DFT results

According to LAK + Landauer transport, tungsten at the symmetric [11̄0] tilt boundary Σ3 (112) of fcc rhodium (substitutional (Rh replaced), solute loading 1.41 atoms per nm²) (remark: the same calculation in r2SCAN missed its lab check on pure metals' clean boundaries; the solute hardly binds there; the solute's site lies off the boundary plane; may not be converged) has a solute-induced increase in specific grain boundary resistance of 0.047 fΩ m², a resistance–area product (RA) of 0.395 fΩ m², an average electron reflection coefficient of 47.9 % and an areal Landauer conductance of 1.214 ×10¹⁵ S/m².

According to r²SCAN+rVV10 on r²SCAN geometries, one impact of a neutral 25 eV Kr atom on Si(100)-(2×1), with one F on each dimer atom (incident along the normal, on a line that passes 1.31 Å from Si 2.5 Å below the top and 0.63 Å from Si 3.9 Å below the top, slab at 0 K) (remark: not checked against measurements; one trajectory, not a mean) has an irreversible energy change: relaxed slab with the Kr and all ejecta at rest, over the untouched slab and the free projectile of 6.42 eV.

At the DD-PBE0 on HSE06 geometries level, substitutional Co on the Si site (CoSi) in N2 O1 Si2 [Cmc2₁, No. 36] (Q = +1, S = 3, ~C1) shows a summed spin population Σρ(Co) of 3.12 electrons, a summed spin population Σρ(N) of 2.35 electrons, a summed spin population Σρ(O) of 0.45 electrons and a summed spin population Σρ(Si) of 0.07 electrons.

At the hybrid DFT (HSE06) level, the Y–Mg complex (YHf–MgHf) in monoclinic HfO₂ [P2₁/c, No. 14] (most favourable atomic arrangement for each defect charge) (remark: the pair may not be bound; not checked against measurements) shows a ΔE_f (q = -3, E_F = E_VBM) at a hydrostatic volume change ΔV/V_0 = -1.5% of 212 meV, a ΔE_f (q = -3, E_F = E_VBM) at a hydrostatic volume change ΔV/V_0 = +1.5% of -176 meV, a strain-induced shift in formation energy under -2% in-plane biaxial strain on (001), q = -3, E_F = E_VBM of 531 meV, a strain-induced shift in formation energy under +2% in-plane biaxial strain on (001), q = -3, E_F = E_VBM of -443 meV, a strain-induced shift in formation energy for charge state q = -3 with E_F at the valence band maximum, uniaxial stress along [100], ε = -1% of 174 meV and a strain-induced shift in formation energy for charge state q = -3 with E_F at the valence band maximum, uniaxial stress along [100], ε = +1% of -175 meV.

At the DFT (LDA) level, calcium- and hafnium-codoped wurtzite AlN, with 16.7% and 16.7% of cation sites occupied, respectively (Al₃₂Ca₈Hf₈N₄₈ SQS (one configuration), (0001) film strained biaxially by -2%, homogeneous +P to -P or reverse switching through the layered hexagonal structure) (remark: the same calculation in r2SCAN+rVV10 missed its lab check; real films switch at far lower fields) shows an intrinsic coercive field from the maximum slope of the switching path, forward of 36.7 MV/cm and an ideal coercive field from the steepest point of the switching energy profile, backward of 36.2 MV/cm.

According to DFT (r2SCAN), N on O's site next to Si on Ga's site in beta-Ga2O3 [C2/m] (charge 0, at a 4-fold site of O and a 4-fold site of Ga, Cs symmetry, local vibrational mode: the 4th highest of 4) (remark: its lab check passed, but had no case like this; may lie within the host's longitudinal optical band) has an ω_harm of 818 cm-1 and a harmonic wavenumber after ¹⁴N → ¹⁵N isotopic substitution at the defect N atom of 817 cm-1.

According to DFT (r2SCAN), an O atom (bonded to 3 Ga; 3.54 Å from the defect) at an O vacancy holding two H (charge 0; as two H on metals; the missing O was bonded to 3 Ga; nearest metals Ga at 1.7 Å, Ga at 1.9 Å, Ga at 2.3 Å, Ga at 3.3 Å and Ga at 3.4 Å) in amorphous Ga-Zn oxide (Ga:Zn = 5:1) (remark: such values missed their lab check; a learned potential made the glass) has a NQCC C_Q for ¹⁷O of 4.51 MHz and a η_Q of 0.43.

At the rev-vdW-DF2//r²SCAN+rVV10 level, the ligand transfer F* + Si(CH3)4 → CH3* + SiF(CH3)3, which hands CH3 to a top Ga atom (originally bonded to 5 F) on GaF₃ in amorphous form (periodic surface cell, 1.39 nm² in area) (remark: not checked against measurements; one site of one small amorphous model; the product has a lower form) shows a reaction energy from the separated reactants to the separated products of 0.17 eV and an energy to desorb the gaseous product of 1.08 eV.

At the harmonic transition-state theory on r²SCAN+rVV10//rev-vdW-DF2 level, H loss from adsorbed H₂O₂ to give OOH* and H* on Ir(111) after preadsorption of 1.9 C5H5 per nm² (slab area 1.61 × 10⁻¹⁴ cm² per cell) (remark: the same calculation in rev-vdW-DF2 missed its lab check on clean surfaces' barriers; an adsorbed state may be short-lived; the layer has a lower arrangement that the search missed) shows a log10 of the reverse rate constant in s⁻¹ at 300 °C, per site at unit coverages of 5.9.

According to DFT-PBEsol, the band of the O-H stretch of hydrogen-bonded OH bonded to Si and Ta (one mode per cell) at the reacting site before the step Ta-O-H* + HfCl4 → Ta-O-HfCl3* + HCl (earlier: TaCl5 binds at O-H and loses Cl as HCl, then H2O replaces the grafted group's Cl with OH, releasing HCl (four times)) on Q³ α-cristobalite SiO₂(101) surface (4.9 SiOH nm⁻²) (computational cell 1.6 nm² in area) has an average length of the stretching bonds of 0.994 Å.

According to r²SCAN on HSE06 geometries, the vacancy–Ti complex (VMg–TiMg) in periclase (MgO) (charge -2, spin 1, about C2v symmetry, nucleus: O with 5 Mg at 2.02 to 2.11 Å and 1 Ti at 2.20 Å, 2.2 Å from the atom with the most spin, mean of 2 alike) has a ¹⁷O C_Q of -0.28 MHz and an integrated spin magnetization in the atom's Voronoi volume of 0.060 electrons.

According to harmonic transition-state theory on RPBE//rev-vdW-DF2, the reaction H2* + Cl* → HCl* + H* on Si-terminated MnP-type RhSi(011) (axes b < a < c) precovered with 8.8 Cl per nm² (slab area 1.58 × 10⁻¹⁴ cm² per cell) has a log10(k_f/s⁻¹) at 200 °C, per site at unit coverages of 7.2, a log10(k_f/s⁻¹) at 300 °C, per site at unit coverages of 8.2, a log10(k_f/s⁻¹) at 400 °C, per site at unit coverages of 8.9 and a log10 of the reverse rate constant in s⁻¹ at 300 °C, per site at unit coverages of 7.3.